Computed values

According to r2SCAN meta-GGA, the H-As pair (Hᵢ–As_Si) in 4H-silicon carbide (Si(h) site, total magnetization 0 μ_B (q = +2) and 1 μ_B (q = +1), metastable structure at q = +1) (remark: a lower electronic state was found; one charge is never the lowest (negative U); the pair isn't bound at some charges; one vibration describes it poorly; from an extrapolated curve; such values missed their lab check) has a S_HR in charge state +1, from the geometry of charge state +2 of 17.
At the HSE06 hybrid DFT level, the vacancy-Al pair (V_O–Al_Si) in α-quartz silicon dioxide [P3₂21] (spin magnetic moments of 0 and 1 μB in charge states +1 and 0, respectively, metastable in charge state 0) (remark: one charge is never the lowest (negative U); one vibration describes it poorly; from an extrapolated curve; such values missed their lab check) shows a S_HR in charge state 0, from the geometry of charge state +1 of 43.
At the HISS level, the H-C pair (Hᵢ–C_O) in HZO (HfZrO₄) [Pc] (on the O sublattice with 1 Hf and 2 Zr neighbours, average bond length 2.11 Å, total magnetization 0 μB for q = +1 and 1 μB for q = 0) (remark: a lower electronic state was found; one charge is never the lowest (negative U); one vibration describes it poorly; such values missed their lab check) shows a S_HR in charge state +1, from the geometry of charge state 0 of 39, an effective harmonic phonon energy of the q = +1 potential energy curve in the +1/0 configuration coordinate diagram of 70 meV and an effective harmonic phonon energy of the q = 0 potential energy curve in the +1/0 configuration coordinate diagram of 39 meV.
According to DD-r²SCAN, interstitial O in hexagonal La2O3 [P-3m1] (net spin 0 μB at charge 0 and 1 μB at charge -1, in a metastable form at charge 0) (remark: a lower electronic state was found; one charge is never the lowest (negative U); one vibration describes it poorly; from an extrapolated curve; such values missed their lab check) has a S_HR in charge state -1, from the geometry of charge state 0 of 210.
At the DD-r²SCAN level, P on O's site in wurtzite ZnO [P63mc] (net spin 0 μB at charge +3 and 1 μB at charge +2, in a metastable form at charge +3) (remark: the same atoms are lower as another defect; a lower electronic state was found; it has rearranged away from the named sites; one charge is never the lowest (negative U); one vibration describes it poorly; such values missed their lab check) shows a S_HR in charge state +3, from the geometry of charge state +2 of 58, an effective harmonic phonon energy of the q = +3 potential energy curve in the +3/+2 configuration coordinate diagram of 43 meV and an effective harmonic phonon energy of the q = +2 potential energy curve in the +3/+2 configuration coordinate diagram of 27 meV.